compound	space group	case	method	result
dolomite CaMgC2O6(0001) slab	R-3	terminated by half a plane of Ca, with CO3 beneath, from the bulk band edges	DFT (r2SCAN)	E_vac − E_CBM 0.26 eV
RhScO3(001) slab	P2_1/c	terminated by half a plane of O, with Sc, Sc, 2 O, 2 O, 4 Rh, 2 O, 2 O, Sc, Sc and 4 O beneath, from the bulk band edges	DFT (r2SCAN)	E_vac − E_VBM 4.88 eV
B4 ZnO	-	Al_{Zn}-F_{O}	DFT (r2SCAN)	lowest obtained energy ΔE_min at 3.23 Å defect spacing and charge +2, measured from the closest-pair configuration -0.39 eV; lowest obtained energy ΔE_min at 3.79 Å defect spacing and charge +2, measured from the closest-pair configuration -0.43 eV; lowest obtained energy ΔE_min at 4.57 Å defect spacing and charge +2, measured from the closest-pair configuration -0.46 eV
L12 Al3Ti(111) slab	-	Al3Ti-terminated, with Al3Ti beneath	DFT (r2SCAN)	vacuum work function 4.42 eV